r2SCAN+rVV10 predicts that the reaction O-H* + MgCp2 → O-Mg(C5H5)* + CpH (first ligand exchange) on hydroxylated monoclinic ZrO2(-111), with 4.5 bridging OH per nm² (1.33 nm² cell) (remark: this method missed its lab check on barriers; a higher saddle may lie on the way) has a transition-state energy (relative to the separated reactants) of -1.04 eV and a reverse barrier (from the adsorbed products) of 0.36 eV.

r²SCAN predicts that Au_B substitutional defect at a 90° Shockley partial with As core in cubic BAs (space group F-43m, #216) (Burgers vector 1/6⟨112⟩, line along ⟨110⟩, glide plane (111), core structure: glide set, with the double-period reconstruction, one defect per 13.5 Å of line) (remark: this method missed its lab check in Si; the core shifts or is rebuilt, so it depends on the defects' spacing; includes the potential of a charged line, which depends on the cell) has a binding energy to the dislocation (positive if they attract, Fermi level 0.11 eV above the valence band) of 2.60 eV and a binding energy to the dislocation (positive if they attract, Fermi level 0.54 eV above the valence band) of 3.45 eV.

r2SCAN ΔSCF on r2SCAN+rVV10 geometries gives a Ta atom (bonded to 5 Cl, and to N and 2 Ta of the surface) of intact adsorbed TaCl5 on clean (100) facet of the cubic polymorph of TaN (distorted structure) (coverage 0.65 per nm²) (remark: its lab check passed, but had no case like this; the thin slab distorts; the surface is metastable, as it has a lower form; the slab is probably too thin, so it may be 0.4 eV off; its calibration, in a metal, may not carry over; less sure for a transition metal in a compound) a core-level Ta 4f7/2 binding energy (from the Fermi level, calibrated to one measured line) of 23.77 eV.

CCSD(T)//ωB97X-D3(BJ) predicts that the gas-phase dissociative ionization e⁻ + SiCl(OMe)3 → Si(OMe)3⁺ + Cl + 2 e⁻ (remark: not checked against measurements) has a thermochemical threshold energy at 0 K of 11.21 eV.

r2SCAN on HSE06 geometries gives the S_C–S_C complex in diamond (C) (charge +1, spin 1/2, about C2h symmetry, nucleus: C with 4 C at 1.52 to 1.55 Å, 3.91 Å from the atom with the most spin, mean of 4 alike) (remark: in a test radical the isotropic part was over 25% off the all-electron value) an isotropic ¹³C hyperfine coupling a of 7.19 MHz and an axial ¹³C hyperfine coupling b (A∥ = a + 2b) of 0.72 MHz.

r2SCAN+rVV10 predicts that initially clean NiSi(010) (Pnma setting, b the shortest axis) after adsorption of 3.5 N/nm² (1.13 nm² cell) (remark: a rebuilt layer, which a real surface needn't reach; the starting surface has a lower form) has a number of broken back bonds in the cell of 8.

binary-encounter-Bethe (BEB) theory on Hartree-Fock orbitals with an ωB97M-V threshold predicts that gaseous VCl3(NEt2) (name: trichloro(diethylamido)vanadium) (remark: not checked against measurements; its ionization threshold is unsure) has a peak total electron-impact ionization cross section of 23.5 Å² and an electron energy at the peak of the ionization cross section of 77 eV.

r²SCAN predicts that a Pt_Si center in hafnon (HfSiO4) has a distance from the Pt atom to its nearest neighbour, O (charge +1) of 1.85 Å, a displacement of the Pt atom from the lattice site (charge +1) of 0.02 Å, a distance from the Pt atom to its nearest neighbour, O (charge 0) of 1.88 Å, a displacement of the Pt atom from the lattice site (charge 0) of 0.05 Å, a distance from the Pt atom to its nearest neighbour, O (charge -1) of 1.93 Å and a displacement of the Pt atom from the lattice site (charge -1) of 0.00 Å.

RPBE on PBEsol geometries predicts that molybdenum replacing niobium at the pure edge (1/2)⟨111⟩ dislocation in cubic Nb (space group Im-3m, #229) (Burgers vector 1/2⟨111⟩, line along ⟨112⟩, glide plane (110), one defect per 8.0 Å of line) (remark: the same calculation in r2SCAN missed its lab check in other metals; only the best place tried, as it's hardly bound or is repelled) has a binding energy to the dislocation (positive if they attract) of 0.01 eV.

r2SCAN on HSE06 geometries predicts that the Fe_Ga–Si_Ga complex in monoclinic Ga2O3 (charge +1, spin 5/2, on the Ga site with 4 O at a mean 1.84 Å and the Ga site with 6 O at a mean 2.00 Å, about Cs symmetry, nucleus: Ga with 4 O at 1.83 to 1.87 Å, 3.34 Å from the atom with the most spin, mean of 2 alike) (remark: the isotropic part lacks core polarization; in a test radical the isotropic part was over 25% off the all-electron value) has an isotropic ⁶⁹Ga hyperfine coupling a of 5.02 MHz and an axial ⁶⁹Ga hyperfine coupling b (A∥ = a + 2b) of 0.77 MHz.

HSE06 on r2SCAN geometries gives an O atom (bonded to 1 In and 2 Ga; 3.29 Å from the defect) at an O vacancy (charge 0; the missing O was bonded to 3 Ga; nearest metals Ga at 1.5 Å, Ga at 1.6 Å, Ga at 2.1 Å, Ga at 3.3 Å and Ga at 3.4 Å) in amorphous In-Ga-O with In:Ga = 1:5 (remark: such values missed their lab check; a learned potential made the glass) a quadrupole coupling C_Q of ¹⁷O of 5.29 MHz.

HSE06 on r2SCAN+rVV10 geometries gives (Li, Ta) co-doped layered hexagonal GaN with 8.33% Li and 8.33% Ta on the cation sites, layers held flat (stress-free, one quasi-random Ga40Li4Ta4N48 cell) (remark: this method missed its lab check) a calculated band gap (counting any defect levels) of 2.27 eV.

rev-vdW-DF2 predicts that the band of the umbrella of CH3 bonded to Si (one mode per cell) at the reacting site after the step SiHMe3 → SiMe3* + H* on bare (0001)-oriented Ru (1.0 nm² cell) (remark: not checked against measurements; the product may have lower forms) has an infrared intensity (per cell, field normal to the surface) of 1.0 km/mol.

r2SCAN+rVV10 predicts that trigonal SnS2 (space group P-3m1, #164) (1T polytype, in tension along [10-10], other stresses relaxed) has a true tensile stress (at 1% tensile strain) of 1.21 GPa, a true tensile stress (at 2.5% tensile strain) of 2.90 GPa, a true tensile stress (at 5% tensile strain) of 5.39 GPa, a true tensile stress (at 7.5% tensile strain) of 7.45 GPa, a true tensile stress (at 10% tensile strain) of 9.04 GPa and a true tensile stress (at 12.5% tensile strain) of 10.1 GPa.

PBEsol on r2SCAN geometries predicts that interstitial zinc diffusion in cubic Ta (space group Im-3m, #229) (remark: the same calculation in r2SCAN missed its lab check) has an energy of the highest saddle above the substitutional guest of 3.86 eV.

HSE06 on r2SCAN+rVV10 geometries predicts that an antiparallel bilayer of CdI2-type ZnCl2 on GaS in AbbA BaC stacking (sites lettered from the bottom, anions in capitals, strained to a common lattice) (remark: not checked against measurements) has a calculated band gap of 3.28 eV.